Calculated properties

Calculations on HfCoRu$_2$C (space group #123) with r2SCAN yield a Drude plasma energy ħΩ_p of 2.91 eV, a root-mean-square Fermi velocity of 4.03 ×10⁵ m/s, a λ × ρ$_0$ of 24.7 ×10⁻¹⁶ Ω m², a lowest plasma frequency ω$_p$ of 2.59 eV, a maximum plasma frequency of 3.05 eV and a resistivity–mean free path product along the best axis of 22.4 ×10⁻¹⁶ Ω m².

With r2SCAN, we obtain for Au$_3$Zn (space group #142) a Drude plasma energy ħΩ_p of 4.65 eV, a root-mean-square Fermi velocity of 8.07 ×10⁵ m/s, a λ × ρ$_0$ of 20.3 ×10⁻¹⁶ Ω m², a lowest plasma frequency ω$_p$ of 4.63 eV, a maximum plasma frequency of 4.67 eV and a resistivity–mean free path product along the best axis of 19.7 ×10⁻¹⁶ Ω m².

Calculations on Ti$_3$Mn$_2$Al$_3$ (space group #71) with r2SCAN yield a Drude plasma energy ħΩ_p of 2.22 eV, a root-mean-square Fermi velocity of 2.20 ×10⁵ m/s, a λ × ρ$_0$ of 24.0 ×10⁻¹⁶ Ω m², a lowest plasma frequency ω$_p$ of 1.37 eV, a maximum plasma frequency of 2.69 eV and a resistivity–mean free path product along the best axis of 17.0 ×10⁻¹⁶ Ω m².

Calculations on Pd$_4$SnTe$_5$ (space group #12) with r²SCAN+rVV10 yield a Drude plasma energy ħΩ_p of 3.62 eV, a root-mean-square Fermi velocity of 5.30 ×10⁵ m/s, a λ × ρ$_0$ of 21.8 ×10⁻¹⁶ Ω m², a lowest plasma frequency ω$_p$ of 2.45 eV, a maximum plasma frequency of 4.59 eV and a resistivity–mean free path product along the best axis of 13.8 ×10⁻¹⁶ Ω m².

With r2SCAN, we obtain for Zr$_5$Ge$_2$ (space group #15) a Drude plasma energy ħΩ_p of 1.86 eV, a root-mean-square Fermi velocity of 1.96 ×10⁵ m/s, a λ × ρ$_0$ of 29.9 ×10⁻¹⁶ Ω m², a lowest plasma frequency ω$_p$ of 1.74 eV, a maximum plasma frequency of 1.99 eV and a resistivity–mean free path product along the best axis of 26.7 ×10⁻¹⁶ Ω m².

With r2SCAN, we obtain for Ti$_5$Ge$_2$Bi (space group #140) a Drude plasma energy ħΩ_p of 2.31 eV, a root-mean-square Fermi velocity of 1.92 ×10⁵ m/s, a λ × ρ$_0$ of 19.1 ×10⁻¹⁶ Ω m², a lowest plasma frequency ω$_p$ of 2.29 eV, a maximum plasma frequency of 2.36 eV and a resistivity–mean free path product along the best axis of 18.1 ×10⁻¹⁶ Ω m².

With r2SCAN, we obtain for EuGe (space group #63) a Drude plasma energy ħΩ_p of 2.44 eV, a root-mean-square Fermi velocity of 2.91 ×10⁵ m/s, a λ × ρ$_0$ of 27.4 ×10⁻¹⁶ Ω m², a lowest plasma frequency ω$_p$ of 1.80 eV, a maximum plasma frequency of 2.94 eV and a resistivity–mean free path product along the best axis of 18.8 ×10⁻¹⁶ Ω m².

Calculations on RuRh$_4$Pd (space group #123) with r2SCAN yield a Drude plasma energy ħΩ_p of 7.45 eV, a root-mean-square Fermi velocity of 4.69 ×10⁵ m/s, a λ × ρ$_0$ of 4.50 ×10⁻¹⁶ Ω m², a lowest plasma frequency ω$_p$ of 6.35 eV, a maximum plasma frequency of 7.94 eV and a resistivity–mean free path product along the best axis of 3.97 ×10⁻¹⁶ Ω m².

With r2SCAN, we obtain for Ti$_5$TaRu$_6$ (space group #71) a Drude plasma energy ħΩ_p of 4.35 eV, a root-mean-square Fermi velocity of 6.62 ×10⁵ m/s, a λ × ρ$_0$ of 17.8 ×10⁻¹⁶ Ω m², a lowest plasma frequency ω$_p$ of 4.08 eV, a maximum plasma frequency of 4.54 eV and a resistivity–mean free path product along the best axis of 16.1 ×10⁻¹⁶ Ω m².

With r2SCAN, we obtain for LaPtCuIn$_5$ (space group #44) a Drude plasma energy ħΩ_p of 4.06 eV, a root-mean-square Fermi velocity of 6.63 ×10⁵ m/s, a λ × ρ$_0$ of 21.0 ×10⁻¹⁶ Ω m², a lowest plasma frequency ω$_p$ of 3.55 eV, a maximum plasma frequency of 4.73 eV and a resistivity–mean free path product along the best axis of 16.2 ×10⁻¹⁶ Ω m².

Calculations on ZrTl (space group P4/mmm) with r2SCAN yield a Drude plasma energy ħΩ_p of 5.37 eV, a root-mean-square Fermi velocity of 6.51 ×10⁵ m/s, a λ × ρ$_0$ of 11.9 ×10⁻¹⁶ Ω m², a lowest plasma frequency ω$_p$ of 4.08 eV, a maximum plasma frequency of 5.91 eV and a resistivity–mean free path product along the best axis of 9.98 ×10⁻¹⁶ Ω m².

With r2SCAN, we obtain for La$_3$Al$_3$Si$_2$ (space group #63) a Drude plasma energy ħΩ_p of 2.51 eV, a root-mean-square Fermi velocity of 3.08 ×10⁵ m/s, a λ × ρ$_0$ of 26.7 ×10⁻¹⁶ Ω m², a lowest plasma frequency ω$_p$ of 2.40 eV, a maximum plasma frequency of 2.59 eV and a resistivity–mean free path product along the best axis of 25.1 ×10⁻¹⁶ Ω m².